Computed values

r2SCAN run on Pd2ScY [Fm-3m] finished: lattice parameter along the a axis = 6.804 Å